DFT results

single W atom adsorbed on a pseudomorphic Ru bilayer on Cu(111) / transition-state theory on PBEsol (remark: not checked against measurements; the adatom is partly embedded, or the surface buckles under it; probably depends on the cell's size; the added element's arrangement is assumed; the prefactor is assumed, and may be tenfold off) / jump rate per path along the easiest diffusion direction at 25 °C 4.5 s⁻¹ / jump rate per path along the easiest diffusion direction at 100 °C 1600 s⁻¹ / jump rate per path along the easiest diffusion direction at 250 °C 1.3e+06 s⁻¹ / jump rate per path along the easiest diffusion direction at 400 °C 5.9e+07 s⁻¹
isolated Ge adatom on Rh(111) / transition-state theory on r²SCAN+rVV10 with PBEsol's prefactor (remark: this method missed its lab check on barriers; the slab's magnetism may be an artefact) / jump rate per path along the easiest diffusion direction at 25 °C 3.4e+08 s⁻¹ / jump rate per path along the easiest diffusion direction at 100 °C 2e+09 s⁻¹ / jump rate per path along the easiest diffusion direction at 250 °C 1.6e+10 s⁻¹ / jump rate per path along the easiest diffusion direction at 400 °C 4.9e+10 s⁻¹
isolated Pt adatom on Mo(211) / transition-state theory on PBEsol with r²SCAN+rVV10's prefactor (remark: the same calculation in r2SCAN+rVV10 missed its lab check on barriers) / jump rate per path along the easiest diffusion direction at 25 °C 250000 s⁻¹ / jump rate per path along the easiest diffusion direction at 100 °C 5.6e+06 s⁻¹ / jump rate per path along the easiest diffusion direction at 250 °C 1.9e+08 s⁻¹ / jump rate per path along the easiest diffusion direction at 400 °C 1.4e+09 s⁻¹
single gold adatom on iridium (111) subjected to 1.5% in-plane biaxial compression / transition-state theory on r²SCAN+rVV10 (remark: not checked against measurements; only a scale, as the barrier is under 3 kT) / jump rate per path along the easiest diffusion direction at 400 °C 7.7e+10 s⁻¹